rev-vdW-DF2 predicts that Li$_{2}$GeBr$_{4}$ [No. 139] has a formation energy of -1.14 eV/atom.